First-principles data

SbPoCl in P3m1
functional: r²SCAN+rVV10 shifted to the HSE06 gap
computed onset above band gap: 0.51 eV
onset of direct absorption at 10 per μm: 1.94 eV
direct absorption at 589 nm: 15 per μm
efficiency of an ideal solar cell 0.5 μm thick by direct absorption: 20.7 %